According to PBEsol on r2SCAN+rVV10 geometries, the 180° domain wall on (010) in polar orthorhombic (Pca21) Hf0.833La0.083Ta0.083O2 (with the tetragonal pattern kept and the polar layers in register, one random arrangement of 216 sites) (remark: not checked against measurements) has a domain wall energy of 281 mJ/m² and a mean wall-motion energy barrier, wall kept planar, one step, with O staying in its cation tetrahedron of 70 mJ/m². At the ωB97M-V/SMD//B3LYP-D4 with no outer waters level, the aqueous [TaO(C6H4O2)(OH)3]²⁻ ion (octahedral, singlet, ligand bound by 2 phenolic O; ligand, in any protonation state: catecholate) shows an ε_HOMO of -7.307 eV, an energy of the lowest unoccupied molecular orbital (which may be diffuse) of 0.963 eV, an implicit-solvent free energy of solvation of -822.4 kJ/mol and a dipole moment μ about the centre of mass of 10.21 D. According to PBEsol on r2SCAN+rVV10 geometries, a free-standing (110) film of 6 cation layers cut from tetragonal (P42/nmc) ZrO2 (indexed on a 3.6 × 3.6 × 5.2 Å cell, with 1 × (O added as a peroxide) on each face per 26 Å² cell) (remark: not checked against measurements; the bare film is only metastable; it may have no barrier to the lower form; only metastable) has a chemisorption energy per O from O2 as a peroxo species on the bare film (negative when favoured) of -0.272 eV. According to HISS, Ir on Ga's site in zinc-blende GaAs (space group F-43m) (net spin 1 μB at charge +1 and 2 μB at charge 0) (remark: the spin is unsure; such barriers missed their lab check, and real ones can be far lower) has a Marcus barrier for conduction-band electron capture by the +1 charge state of 1.53 eV and an activation barrier for capture of a hole at charge 0, Marcus model of 0.21 eV. According to rev-vdW-DF2, the decomposition of chemisorbed or physisorbed CH3 to surface-bound CH2 and H on Si/Ti-terminated Ti5Si3(0001) (remark: not checked against measurements; the program warned about an electronic state) has a ΔE_r (each adsorbed species calculated separately) of -0.64 eV. According to DFT (r2SCAN), an O atom (bonded to 2 In and 1 Ga; 3.03 Å from the defect) at an O vacancy with one H 3.6 Å away (charge -1; as H on metal; the missing O was bonded to 3 In and 1 Zn; the metals nearest to the vacant site are In at 1.7 Å, In at 2.0 Å, In at 2.3 Å, In at 3.5 Å and In at 3.9 Å) in amorphous 10:1:1 indium-gallium-zinc oxide (remark: not checked against measurements; a learned potential made the glass; it may ionize in a larger cell; metals trap two of the electrons, and in HSE06 such forms are almost never as stable as charge +1; without the cell's charged background, about 0.2 eV higher per unit of positive charge; with the core hole its sign may differ) has an O 1s binding energy shift without final-state effects, relative to the O average in the defect-free film of 0.03 eV and an initial-state O 1s core-level shift (CLS) from the same atom's binding energy in the pristine structure of 0.16 eV. According to B3LYP-D4/C-PCM, the first transition state in the aqueous cleavage of the Al-O bond of Al(OH)2(H2O)-OSi(OH)3 (a cluster model of a silicate of Al) by oxalic acid (3 further explicit waters, etchant at 1 mol/L, a path on which the metal first binds the new group; at this point: Al-O forms) has an absolute value of the imaginary frequency of 92 cm^-1. According to LAK on r2SCAN geometries, a Zn atom (neighbours O at 1.93, 1.94, 1.97 and 2.09 Å; nearest metal Zn at 2.97 Å; 2.36 Å from the defect) at interstitial H (charge +1; as a hydroxyl; nearest metals Zn at 2.4 Å, Zn at 2.6 Å, Zn at 2.6 Å, Zn at 2.8 Å and Zn at 2.9 Å) in amorphous In-Zn oxide (In:Zn = 1:5) (remark: such values missed their lab check; a learned potential made the glass; includes a lasting rearrangement of the glass) has a ⁶⁷Zn NQCC (C_Q) of 20.3 MHz and a quadrupolar asymmetry parameter η_Q of 0.22. According to HSE06 ΔSCF on r2SCAN geometries, B on Si's site next to Ga on Si's site in 4H-SiC (space group P63mc) (4H polytype, charge 0, on the Si site with 4 C at 1.89 to 1.90 Å, atom: B with 4 C at 1.63 to 2.10 Å, part of the defect) (remark: such values missed their lab check, which had only other elements) has a B 1s XPS chemical shift vs. B on the Si site (q = -1) of 0.70 eV. At the DFT (r2SCAN) level, a Zn atom (bonded to 4 O; 3.13 Å from the defect) at an O vacancy (charge +2; the missing O was bonded to 3 In and 1 Zn; nearest metals Zn at 2.4 Å, In at 2.4 Å, In at 2.5 Å, In at 2.7 Å and In at 2.9 Å) in amorphous 1:3:6 indium-gallium-zinc oxide (remark: such values missed their lab check; a learned potential made the glass; includes a lasting rearrangement of the glass) shows a ⁶⁷Zn NQCC (C_Q) of 25.7 MHz and a quadrupolar asymmetry parameter η_Q of 0.88. According to PW6B95-D3(BJ)//ωB97X-D3(BJ), the homogeneous gas-phase reaction in which SiH(CH3)2(N(CH3)2) exchanges a ligand with BH3 to yield SiH2(CH3)(N(CH3)2) and BH2CH3 (remark: not checked against measurements) has a singlet TS enthalpy relative to isolated reactants (T = 298 K) of 23.8 kJ/mol. At the r2SCAN ΔSCF on r2SCAN+rVV10 geometries level, a C atom (in a molecule with no bond to the surface; bonded to N and 2 C; C-N 1.36 Å, C-C 1.39 to 1.41 Å) of intact adsorbed benzotriazole on Si(100)-(2×1) with one OH and one H coadsorbed on each dimer in a non-alternating arrangement along the row (surface concentration Γ = 0.85 nm⁻²) (remark: its lab check passed, but had no case like this; the surface is metastable, as it has a lower form) shows a C 1s BE (vs. E_vac of the adsorbate-free surface, one-point calibration to experiment) of 291.23 eV.